Calculated properties

According to r2SCAN + transition-state theory with r2SCAN vibrations, ZrAl (Cmcm) (at stoichiometry) (remark: this method missed its lab check on diffusion in compounds; a lower path may exist) has an Arrhenius activation energy of the a-axis mass-transport diffusion coefficient of complete formula units (not a tracer coefficient) at 300 °C of 4.66 eV, a base-10 logarithm of the formula-unit diffusion coefficient for net, non-tracer transport parallel to a, in cm²/s, at 100 °C of -63.4, a base-10 logarithm of the formula-unit diffusion coefficient for net, non-tracer transport parallel to a, in cm²/s, at 300 °C of -41.5, a base-10 logarithm of the formula-unit diffusion coefficient for net, non-tracer transport parallel to a, in cm²/s, at 400 °C of -35.4, a D<sub>0</sub> for net transport of whole formula units (not tracer), ∥ a of 0.3 cm²/s and an activation volume for net-transport (non-tracer) diffusion of whole formula units along the a axis of 0.97 atomic volumes.
According to PBEsol + transition-state theory with r2SCAN vibrations, PdAl (P2<sub>1</sub>3) (at stoichiometry) (remark: the same calculation in r2SCAN missed its lab check on diffusion in compounds) has an activation energy for net-transport (non-tracer) diffusion of whole formula units at 300 °C of 3.68 eV, a log10 of the mass-transport (not tracer) diffusion coefficient of whole formula units in cm²/s at 100 °C of -49.5, a log10 of the mass-transport (not tracer) diffusion coefficient of whole formula units in cm²/s at 300 °C of -32.2 and a log10 of the mass-transport (not tracer) diffusion coefficient of whole formula units in cm²/s at 400 °C of -27.4.